Al$_{7}$Cu$_{5}$Ca (Imm2) by r2SCAN => reflectance at 450 nm 66 %, reflectance at 550 nm 63 %, reflectance at 633 nm 62 %, reflectance at 650 nm 62 %
Pd$_{3}$Ca$_{4}$ (R$\bar{3}$m) by r2SCAN => reflectance at 450 nm 48 %, reflectance at 550 nm 63 %, reflectance at 633 nm 66 %, reflectance at 650 nm 67 %
Nb3SiC (Cmcm) by r2SCAN => reflectance at 450 nm 50 %, reflectance at 550 nm 53 %, reflectance at 633 nm 55 %, reflectance at 650 nm 55 %
Al$_{4}$Y$_{3}$Si$_{6}$ (P$\bar{3}$m1) by r2SCAN => reflectance at 450 nm 48 %, reflectance at 550 nm 47 %, reflectance at 633 nm 48 %, reflectance at 650 nm 48 %
Y$_{4}$CON$_{2}$ (I4/mmm) by r2SCAN => reflectance at 450 nm 26 %, reflectance at 550 nm 26 %, reflectance at 633 nm 26 %, reflectance at 650 nm 27 %
Ti5Re4Ga (P4/mmm) by r2SCAN => reflectance at 450 nm 51 %, reflectance at 550 nm 51 %, reflectance at 633 nm 52 %, reflectance at 650 nm 51 %
TiHf$_{3}$Sb$_{2}$P$_{2}$ (P3m1) by r2SCAN => reflectance at 450 nm 43 %, reflectance at 550 nm 44 %, reflectance at 633 nm 45 %, reflectance at 650 nm 46 %
NiZrHf (Cm) by r2SCAN => reflectance at 450 nm 54 %, reflectance at 550 nm 56 %, reflectance at 633 nm 59 %, reflectance at 650 nm 59 %
hexagonal Laves phase Be$_{2}$Mo by r2SCAN => reflectance at 450 nm 59 %, reflectance at 550 nm 58 %, reflectance at 633 nm 62 %, reflectance at 650 nm 62 %
Zn$_{2}$CoTi$_{3}$ (P4/mmm) by r2SCAN => reflectance at 450 nm 51 %, reflectance at 550 nm 50 %, reflectance at 633 nm 50 %, reflectance at 650 nm 50 %
InRh$_{4}$Mg$_{2}$Ge (P4/mmm) by r2SCAN => reflectance at 450 nm 46 %, reflectance at 550 nm 53 %, reflectance at 633 nm 52 %, reflectance at 650 nm 52 %
Pd2RhTe6 (C2/m) by r2SCAN+rVV10 => reflectance at 450 nm 56 %, reflectance at 550 nm 57 %, reflectance at 633 nm 59 %, reflectance at 650 nm 60 %
SnAl$_{4}$Au$_{3}$Sr$_{2}$ (P$\bar{4}$m2) by r2SCAN => reflectance at 450 nm 51 %, reflectance at 550 nm 53 %, reflectance at 633 nm 60 %, reflectance at 650 nm 61 %
BiGaIn (I4mm) by r2SCAN+rVV10 => reflectance at 450 nm 85 %, reflectance at 550 nm 82 %, reflectance at 633 nm 80 %, reflectance at 650 nm 80 %
SnZrSb (P4/nmm) by r2SCAN => reflectance at 450 nm 51 %, reflectance at 550 nm 47 %, reflectance at 633 nm 46 %, reflectance at 650 nm 46 %
ZnIr$_{3}$Y$_{2}$Si$_{4}$ (P$\bar{4}$m2) by r2SCAN => reflectance at 450 nm 39 %, reflectance at 550 nm 50 %, reflectance at 633 nm 58 %, reflectance at 650 nm 59 %
Zn$_{4}$PdLa$_{2}$Ge$_{3}$ (P$\bar{4}$m2) by r2SCAN => reflectance at 450 nm 53 %, reflectance at 550 nm 55 %, reflectance at 633 nm 55 %, reflectance at 650 nm 54 %
Ga$_{3}$PtLa$_{4}$ (Pmm2) by r2SCAN => reflectance at 450 nm 50 %, reflectance at 550 nm 55 %, reflectance at 633 nm 56 %, reflectance at 650 nm 56 %
Pt$_{4}$RuNi$_{5}$ (P4/mmm) by r2SCAN => reflectance at 450 nm 68 %, reflectance at 550 nm 72 %, reflectance at 633 nm 75 %, reflectance at 650 nm 75 %
Sn$_{2}$InPdBa (I4mm) by r2SCAN => reflectance at 450 nm 50 %, reflectance at 550 nm 52 %, reflectance at 633 nm 53 %, reflectance at 650 nm 54 %
Y2IrGa6 (C2/m) by r2SCAN => reflectance at 450 nm 51 %, reflectance at 550 nm 53 %, reflectance at 633 nm 54 %, reflectance at 650 nm 54 %
Cu$_{6}$YO$_{8}$Br (Fm$\bar{3}$m) by r2SCAN => reflectance at 450 nm 27 %, reflectance at 550 nm 26 %, reflectance at 633 nm 28 %, reflectance at 650 nm 30 %
Zr2AlSi (Pmmn) by r2SCAN => reflectance at 450 nm 46 %, reflectance at 550 nm 49 %, reflectance at 633 nm 48 %, reflectance at 650 nm 48 %
CuNbSi (P4/nmm) by r2SCAN => reflectance at 450 nm 49 %, reflectance at 550 nm 50 %, reflectance at 633 nm 52 %, reflectance at 650 nm 52 %